The recoil ejection of Cl from the surface of Cl-terminated Si0.5Ge0.5(100)-(2×1) (one Cl per dimer atom) (kick 25° from the outward normal at a random open azimuth to the Cl atom, which has 1 Cl-Ge bond to the surface and is outermost, 1.22 nm² cell at 0 K) was studied in r2SCAN, where its initial length of the Cl–Ge bond to the surface equals 2.17 Å and its initial Bader charge of the Cl recoil atom equals -0.51 e.